Within transition-state theory on ωB97M-V//r2SCAN+rVV10, the reaction O-H* + HfCl4 → O-HfCl3* + HCl at a full inhibitor layer of (dimethylamino)dimethyl(octyl)silane (bound by SiMe2(nOct)(NMe2) + H* → SiC10H23* + C2H7N; 2.8 per nm²), less one molecule per cell, on amorphous SiO2 with 4.1 OH/nm² (1.45 nm² cell, gas at 10 Pa) (remark: not checked against measurements; an unconfirmed saddle; one patch of a glass that a learned potential made; the reference layer relaxed to a lower form; the slab has a lower form; with estimated vibrations) is found to have a Arrhenius activation energy of the reaction from the adsorbed state (250 °C) of 0.85 eV, a log10 of the rate constant of the reaction from the adsorbed state in s⁻¹ (250 °C) of 4.9, a log10 of the reverse rate constant in s⁻¹ (250 °C) of 12.3 and a log10 of the reaction probability per collision (250 °C) of -2.3.
Within rev-vdW-DF2//r2SCAN+rVV10, the reaction O-H* + HfCl4 → O-HfCl3* + HCl at a full inhibitor layer of pinacolborane (bound by HBpin + H* → BC6H12O2* + H2; 3.3 per nm²) on amorphous HfO2 with 6.7 OH per nm² (1.19 nm² cell) (remark: not checked against measurements; from a constrained structure, not a true saddle; one patch of a glass that a learned potential made; the true top may be higher) is found to have a transition-state energy (relative to the separated reactants) of 1.80 eV, an activation barrier (from the adsorbed state) of 2.19 eV and a shift of the transition-state energy by the inhibitor (inhibited less uninhibited surface, each at its best site) of 3.11 eV.
Within transition-state theory on r2SCAN+rVV10, the reaction Ru(EtCp)2 → C14H17Ru* + H* (by C-H scission, on the surface's metal atoms; Ru(EtCp)2 = bis(ethylcyclopentadienyl)ruthenium) at a full inhibitor layer of benzaldehyde (bound by benzaldehyde → benzaldehyde*; 2.2 per nm²) on bare TiN(100) surface (1.78 nm² cell, gas at 10 Pa) (remark: not checked against measurements; from a constrained structure, not a true saddle; other bonds change too; with estimated vibrations) is found to have a log10 of the reverse rate constant in s⁻¹ (250 °C) of 10.8.